First-principles data

Calculations on the ligand transfer O* + PF5 → O-PF4* + F*, which hands F to a top Si atom (originally bonded to 4 O) on a-SiO2 with 1.4 free OH/nm² (1.45 nm^2 surface supercell) with transition-state theory on r2SCAN+rVV10 (remark: not checked against measurements; one patch of a glass that a learned potential made; the site is in a strained three-membered ring; the surface is metastable, as it has a lower form) yield a log10 of the reaction rate per free site (s⁻¹) from the gas at 1 Torr and 150 °C of 2.1, a log10 of the reaction rate per free site (s⁻¹) from the gas at 1 Torr and 250 °C of 1.7, a log10 of the reaction rate per free site (s⁻¹) from the gas at 1 Torr and 350 °C of 1.5, a log10(k/s⁻¹) from the adsorbed state at 150 °C of 7.4, a log10(k/s⁻¹) from the adsorbed state at 250 °C of 8.3 and a log10(k/s⁻¹) from the adsorbed state at 350 °C of 8.9.